First-principles data

With r2SCAN+rVV10, we obtain for GaMg2 (P-62m) a density of states within about 0.4 eV of the Fermi level of 0.297 states/eV per atom.
Calculations on Al3CuNb2 (P6_3/mmc) with OFR2 yield a density of states within about 0.4 eV of the Fermi level of 0.350 states/eV per atom.
Calculations on Cd substituting for Cu in MgCu2SnTe4 (P-42m) (12.5% Cd) with DFT (PBEsol) yield a density of states within about 0.4 eV of the Fermi level of 0.176 states/eV per atom.
With BEEF-vdW, we obtain for ordered MoVS0.5Te3.5 (P3m1) a density of states within about 0.4 eV of the Fermi level of 0.425 states/eV per atom, a spin polarisation near the Fermi level of 9.10 % and a largest spin moment on one atom of 1.126 μB.
Calculations on the point defect Va_Al^0 (site 3 of 3) in Al8CoZr2 (P4/mmm) (33 atoms/cell) with hybrid DFT (HSE06) yield a density of states within about 0.4 eV of the Fermi level of 0.286 states/eV per atom.
Calculations on AgSc3Zn8 (P3m1) with vdW-DF2 yield a density of states within about 0.4 eV of the Fermi level of 0.661 states/eV per atom.
Calculations on the point defect Ag_Al in AlC3Ta4 MAX phase (16.7% Ag substitution) with DFT (r2SCAN) yield a density of states within about 0.4 eV of the Fermi level of 0.250 states/eV per atom.
With r2SCAN+SOC, we obtain for Ga4AlBN4Bi2 (Cm) a density of states within about 0.4 eV of the Fermi level of 0.207 states/eV per atom.
Calculations on C6Nb4TaTi (P1) with hybrid DFT (HSE06) yield a density of states within about 0.4 eV of the Fermi level of 0.271 states/eV per atom.
With SOGGA11, we obtain for GaInZn (P-1) a density of states within about 0.4 eV of the Fermi level of 0.375 states/eV per atom.
Calculations on the point defect Va_Ga^0 in GaNSc2Zr (P4/mmm) (40 atoms/cell) with hybrid DFT (HSE06) yield a density of states within about 0.4 eV of the Fermi level of 0.430 states/eV per atom.
Calculations on a neutral Ag vacancy in Mg6RhAg (I4/mmm) (72-atom cell) with DFT (PBEsol) yield a density of states within about 0.4 eV of the Fermi level of 0.352 states/eV per atom.